With DFT-HSE06, we obtain for a vacancy of N next to interstitial H in wurtzite AlN in P63mc (charge +1, spin 1/2, about C1 symmetry, nucleus: N with 4 Al at 1.86 to 1.89 Å, 1.86 Å from the atom with the most spin, mean of 2 alike) (remark: this charge is never the stable one; the sign means little, as η is near 1) a C$_Q$(¹⁴N) of 0.19 MHz and an asymmetry of the EFG tensor of 0.91.
Calculations on a silicon-on-nitrogen antisite in β-trisilicon tetranitride in P6$_3$/m, hexagonal (charge 0, spin 1/2, on the N site with 3 Si at a mean 1.73 Å, about C3h symmetry, nucleus: N with 3 Si at 1.73 Å, 5.78 Å from the atom with the most spin, mean of 2 alike) with r2SCAN on HSE06 geometries (remark: this charge is never the stable one) yield a C$_Q$(¹⁴N) of -2.28 MHz and a spin-up minus spin-down electron count in the atom's Voronoi cell of 0.005 electrons.
With r2SCAN on HSE06 geometries, we obtain for the nitrogen–fluorine complex (N$_\text{C}$–F$_\text{C}$) in 4H-carborundum (4H polytype, charge +1, spin 1/2, on the hexagonal site of C and the quasi-cubic site of C, about C1 symmetry, nucleus: N with 4 Si at 1.83 to 1.94 Å, part of the defect, 3.95 Å from the atom with the most spin) (remark: this charge is never the stable one) a C$_Q$(¹⁴N) of -1.12 MHz and a spin-up minus spin-down electron count in the atom's Voronoi cell of 0.002 electrons.
With DD-PBE0 on HSE06 geometries, we obtain for a gallium self-interstitial in α-gallium mononitride (charge +2, spin 1/2, about C3v symmetry, nucleus: N with 4 Ga at 1.93 to 1.95 Å, 5.85 Å from the atom with the most spin, mean of 3 alike) (remark: the sign means little, as η is near 1) a C$_Q$(¹⁴N) of 0.12 MHz.